Calculated properties

YSi$_{2}$TaSe$_{8}$ [I$\bar{4}$m2] was studied in MS0, where its volume equals 25.2 Å³/atom.

HfNbSn [Fmm2] was studied in optB88-vdW, where its density of states within about 0.4 eV of the Fermi level equals 0.841 states/eV per atom and its energy of mixing from Nb2Sn and Hf2Sn in the I4/mmm structure equals 3.475 meV/atom.

Within DFT (PBEsol), Ga$_{3}$Al$_{2}$PAs$_{4}$ [R3m] (under uniaxial strain of -1.6% in the [11$\bar{2}$0] direction) is found to have a calculated band gap of 1.00 eV.

Within DFT (PBEsol), B2 YIr [Pm-3m] is found to have a resistivity at 300 K of 5.9 μΩ cm.

K$_{3}$Ta$_{2}$AsO$_{9}$ [P$\bar{3}$m1] was studied in DFT (PBEsol) (remark: without LO-TO splitting), where its highest zone-center phonon equals 891 cm-1.

MgHg6Te7 [R3m] (-0.8% uniaxial strain along [0001]) was studied in r2SCAN meta-GGA (remark: without LO-TO splitting), where its highest zone-center phonon equals 257 cm-1.

MnPdNi4 [F-43m] was studied in HSE06 hybrid DFT (remark: doubtful), where its volume equals 12.5 Å³/atom.

Within r2SCAN+D3(BJ), AlGa3Se2S2 [Pm] is found to have an electron effective mass of 0.33 m_e.

Within r2SCAN meta-GGA, β-SiC (-0.5% biaxial strain parallel to (111)) is found to have an energy relative to the unstrained cell of 1.044 meV/atom and a mean in-plane stress, positive in tension of -3.171 GPa.

Within PET-OMAD-S (machine-learned potential), Cs2ZrCl6 [P-3m1] (remark: without LO-TO splitting) is found to have a highest zone-center phonon of 314 cm-1.

NaLiH$_{4}$O$_{2}$BrI [Pm] was studied in r2SCAN meta-GGA, where its volume equals 15.8 Å³/atom.

Sr$_{2}$Ca$_{2}$Zn$_{2}$P$_{2}$BiSb [Cm] was studied in HSE06 hybrid DFT, where its density equals 4.769 g/cm³, its mean distance to the nearest neighbour equals 2.742 Å, its lattice constant a equals 16.29 Å, its lattice constant b equals 4.353 Å, its lattice constant c equals 7.649 Å and its β of the conventional cell equals 90.44 °.